Calculated properties

Formula & Space group & System & Theory & Result \\
\hline
InAl2P3 & #44 & on the lattice of InAl2As3 & DFT (PBE) & K_0 43 GPa \\
GaPO4 & #82 & - & GLLB-SC & CBM effective mass 0.62 m0 \\
Ga6PNAs3Sb & Cm & -0.5% biaxial strain in the (010) plane & DFT (PBE) & lattice parameter a 17.04 angstrom; lattice constant b 3.967 angstrom; cell length c 7.899 angstrom; crystal density 5.176 g/cm3; average nearest-neighbor distance 2.320 angstrom; minimum distance from As to its nearest neighbors 2.410 angstrom \\
PtAu & #187 & +2.25% biaxial strain in the (0001) plane, other dimensions held & PET-OMAD-S (machine-learned potential) & strain energy per atom 25.52 meV atom⁻¹; ⟨σ_∥⟩ (tension positive) 10.11 GPa \\
LiPt2CrO4 & #129 & - & r2SCAN meta-GGA & net spin moment 0.38 Bohr magnetons per atom \\
GaAlO3 & R-3c & - & DFT (PBE) & crystal density 5.035 g/cm3; average nearest-neighbor distance 1.861 angstrom; lattice parameter a 4.999 angstrom; cell length c 13.23 angstrom; ⟨d⟩ from the Ga site to its 3 NNs 1.843 angstrom \\
Ti2Rh5Co2Al5 & P4mm & - & DFT (PBE) & calculated band-gap energy 0.00 eV \\
SiGe & #166 & +1% uniaxial strain along [11-20] & DFT (PBE) & calculated direct band gap 0.704 eV \\